Within r2SCAN+rVV10, FeSc2RuTe6 in Pm, #6 (remark: the magnetic order is undecided) is found to have a magnetization M of 0.01 Bohr magnetons per atom.
Within DFT-r2SCAN, NbMn6Al6Si8 in C2, #5 is found to have a magnetization M of 0.00 Bohr magnetons per atom.
Within DFT-r2SCAN, Ba2GeO3 in R-3m, #166 is found to have a magnetization M of 0.00 Bohr magnetons per atom.
MgNi2Bi in P-4, #81 was studied in r2SCAN+rVV10 (remark: the magnetic order is undecided), where its magnetization M equals 0.02 Bohr magnetons per atom.
Within DFT-r2SCAN, Y2ZnGeO6 in Pna21, #33 is found to have a magnetization M of 0.00 Bohr magnetons per atom.
Within r2SCAN+rVV10, Pb3YBiSe3 in Pm-3m, #221 is found to have a magnetization M of 0.00 Bohr magnetons per atom.
AlMo3O6 in P321 was studied in DFT-r2SCAN, where its magnetization M equals 0.00 Bohr magnetons per atom.
LiMg2Si4N7 in P21 was studied in DFT-HSE06, where its magnetization M equals 0.00 Bohr magnetons per atom.
ZrW2O7 in C2/c, #15 was studied in r2SCAN+rVV10 (remark: the magnetic order is undecided), where its magnetization M equals 0.07 Bohr magnetons per atom.
Within DFT-r2SCAN, MoNiIrSi2 in I4/mmm, #139 is found to have a magnetization M of 0.00 Bohr magnetons per atom.
AlZr3N5 in C2/m, #12 was studied in DFT-r2SCAN, where its magnetization M equals 0.00 Bohr magnetons per atom.
CoAl2Se4 in Pna21, #33 was studied in r2SCAN+rVV10, where its magnetization M equals 0.00 Bohr magnetons per atom.
Within DFT-r2SCAN, ZnHfN in P1 is found to have a magnetization M of 0.00 Bohr magnetons per atom.
Within r2SCAN+rVV10, BAsO4 in Cc is found to have a magnetization M of 0.00 Bohr magnetons per atom.
BaSrY2S5 in P4/mmm, #123 was studied in DFT-r2SCAN, where its magnetization M equals 0.00 Bohr magnetons per atom.
Cd4AsPI2 in I-42m was studied in r2SCAN+rVV10, where its magnetization M equals 0.00 Bohr magnetons per atom.
Within DFT-r2SCAN, KAg(NO3)F in P212121, #19 is found to have a magnetization M of 0.00 Bohr magnetons per atom.
Within DFT-r2SCAN, Ba2SnMo2N4 in P-1, #2 is found to have a magnetization M of 0.00 Bohr magnetons per atom.
Within DFT-r2SCAN, FeGe2 in C2/m, #12 is found to have a magnetization M of 0.00 Bohr magnetons per atom.
Mn2HfTe4 in P2/m, #10 was studied in r2SCAN+rVV10, where its magnetization M equals 0.00 Bohr magnetons per atom.
Hf5Nb3 in Immm, #71 was studied in DFT-PBEsol, where its magnetization M equals 0.00 Bohr magnetons per atom.
Within r2SCAN+U, Cu5O4 in Cmmm, #65 is found to have a magnetization M of 0.00 Bohr magnetons per atom.
BaMg3Cd2Bi4 in P-3m1 was studied in r2SCAN+rVV10, where its magnetization M equals 0.00 Bohr magnetons per atom.
Within r2SCAN+U, SrMnSO6 in P312, #149 (remark: the magnetic order is undecided) is found to have a magnetization M of 0.33 Bohr magnetons per atom.
Within DFT-r2SCAN, AlSi in F-43m, #216 is found to have a magnetization M of 0.00 Bohr magnetons per atom.
Within r2SCAN+rVV10, MgSiCO5 in Pmmn, #59 is found to have a magnetization M of 0.00 Bohr magnetons per atom.
V11Mn8Al5 in C2/m was studied in DFT-PBEsol, where its magnetization M equals 0.23 Bohr magnetons per atom.
ordered In0.5Ga0.5O in I-4m2, #119 was studied in DFT-r2SCAN, where its magnetization M equals 0.00 Bohr magnetons per atom.
Ba3MgMn6Cu2As6Te2 in Imm2, #44 was studied in DFT-r2SCAN (remark: the magnetic order is undecided), where its magnetization M equals 0.00 Bohr magnetons per atom.
Zr2CoN in Cmcm was studied in DFT-r2SCAN, where its magnetization M equals 0.00 Bohr magnetons per atom.
Within DFT-r2SCAN, NiFeCrS4 in Imma, #74 is found to have a magnetization M of 0.00 Bohr magnetons per atom.
Rh5As2 in Cmcm, #63 was studied in r2SCAN+rVV10 (remark: the magnetic order is undecided), where its magnetization M equals 0.02 Bohr magnetons per atom.